rock-salt thallous iodide by derived from HSE06, and from the study of doping limits (r²SCAN, against HSE06's band edges) => width of the Fermi-level window between the doping limits 2.63 eV